DFT results

MACE-MPA-0 (machine-learned potential) gives TiNbCo$_{2}$Pt$_{2}$Al$_{2}$ [C222] a ΔH$_{f}$ of -0.66 eV per atom.
PBEsol gives RhCu$_{4}$Al$_{5}$ [P4/m] a ΔH$_{f}$ of -0.40 eV per atom.
PBEsol predicts that GdSn2 [Cmcm] has a ΔH$_{f}$ of -0.70 eV per atom.
WC gives ordered Mg<sub>0.5</sub>Zn<sub>0.5</sub>Te<sub>0.125</sub>S<sub>0.125</sub>Se<sub>0.75</sub> [Cm, no. 8] (remark: doubtful: it includes the strain energy of another functional's geometry) a ΔH$_{f}$ of -0.90 eV per atom.
r²SCAN predicts that La$_{4}$Se$_{3}$S$_{5}$ [P1] has a ΔH$_{f}$ of -2.11 eV per atom.
r²SCAN predicts that Hf$_{3}$Rh$_{2}$PdGaAl$_{2}$ [Amm2] has a ΔH$_{f}$ of -0.87 eV per atom.
AM05 predicts that AlTiTaO$_{6}$ [P4$_{2}$nm] (remark: doubtful: it includes the strain energy of another functional's geometry) has a ΔH$_{f}$ of -2.99 eV per atom.
optPBE-vdW predicts that YScTe$_{3}$ [P2$_{1}$/m] (remark: doubtful: it includes the strain energy of another functional's geometry) has a ΔH$_{f}$ of -1.34 eV per atom.
rev-vdW-DF2 gives TlI-type thallium bromide a ΔH$_{f}$ of -1.02 eV per atom. When TlBr (Pm-3m) is measured, the formation enthalpy is -173.2 kJ/mol (298.15 K).
LDA predicts that Sb$_{6}$Se$_{6}$TeS$_{2}$ [Cm] (remark: doubtful: it includes the strain energy of another functional's geometry) has a ΔH$_{f}$ of -0.26 eV per atom.
PBEsol gives RuCo$_{2}$AlC [P4/mmm] a ΔH$_{f}$ of -0.24 eV per atom.
OFR2 gives Sc$_{2}$Ir$_{3}$Ga [P$\bar{3}$m1] (remark: doubtful: it includes the strain energy of another functional's geometry) a ΔH$_{f}$ of -0.89 eV per atom.
SevenNet-l3i5 (machine-learned potential) gives triclinic bismuth tantalate a ΔH$_{f}$ of -2.24 eV per atom.
r²SCAN predicts that Cd$_{4}$Zn$_{4}$S$_{3}$Se$_{5}$ [P3m1] has a ΔH$_{f}$ of -0.81 eV per atom.
r²SCAN gives La$_{5}$CoAu$_{2}$ [Pbam] a ΔH$_{f}$ of -0.49 eV per atom.
WC predicts that LaSnSbO6 [#162] (remark: doubtful: it includes the strain energy of another functional's geometry) has a ΔH$_{f}$ of -2.08 eV per atom.
r²SCAN gives Pt$_{2}$TeSe$_{3}$ [Pmc2$_{1}$] (remark: doubtful: it includes the strain energy of another functional's geometry) a ΔH$_{f}$ of -0.36 eV per atom.
r²SCAN gives Fe$_{2}$PtPd [P4/mmm] (remark: doubtful: it includes the strain energy of another functional's geometry) a ΔH$_{f}$ of -0.22 eV per atom.
r²SCAN predicts that Zr$_{3}$MnIn$_{6}$ [Pm] has a ΔH$_{f}$ of -0.31 eV per atom.
r²SCAN predicts that Cu3Sn [Pm-3m] has a ΔH$_{f}$ of 0.07 eV per atom. Measurements on Cu3Sn (phase not stated) find a formation enthalpy of -30.1 kJ/mol.
PET-OMat-S+D3(BJ) (machine-learned potential) gives SrAg$_{2}$SnS$_{4}$ [I222] a ΔH$_{f}$ of -0.83 eV per atom.
r²SCAN+SOC predicts that Pt3Si [C2/m] (remark: doubtful: it includes the strain energy of another functional's geometry) has a ΔH$_{f}$ of -0.49 eV per atom. When Pt3Si (phase not stated) is measured, the formation enthalpy is -211 kJ/mol (298 K).
LDA gives Ba$_{2}$Mg$_{6}$Si$_{2}$Ge [Amm2] (remark: doubtful: it includes the strain energy of another functional's geometry) a ΔH$_{f}$ of -0.29 eV per atom.
PBEsol gives Au$_{5}$Cu$_{2}$ [C2/c] a ΔH$_{f}$ of -0.01 eV per atom.
PET-OMat-S (machine-learned potential) gives Ti$_{8}$Co$_{5}$Ir$_{3}$ [I4/mmm] a ΔH$_{f}$ of -0.58 eV per atom.
vdW-DF3-opt2 gives Ca3AgIn2 [P4/mmm] (remark: doubtful: it includes the strain energy of another functional's geometry) a ΔH$_{f}$ of -0.46 eV per atom.
SevenNet-0 (machine-learned potential) predicts that TaMn$_{2}$Si [Fm$\bar{3}$m] has a ΔH$_{f}$ of -0.43 eV per atom.
PBEsol predicts that Ti$_{4}$AuInC$_{2}$ [P$\bar{6}$m2] has a ΔH$_{f}$ of -0.73 eV per atom.
PBEsol gives HfLi$_{3}$AuHg [P3m1] a ΔH$_{f}$ of -0.28 eV per atom.
PBEsol predicts that SrRu$_{2}$SiP [I4mm] has a ΔH$_{f}$ of -0.84 eV per atom.
PBEsol predicts that Sr$_{2}$PdIn$_{2}$ [C2/m] has a ΔH$_{f}$ of -0.55 eV per atom.
PBEsol gives Mg$_{3}$HgTe$_{3}$Se [R3m] a ΔH$_{f}$ of -0.71 eV per atom.